Computed values

crystal  symmetry  functional  total energy with respect to the P3̄m1 structure [meV/atom]
β-cuprous iodide  P6₃mc, no. 186  r²SCAN+D3(BJ)  8.47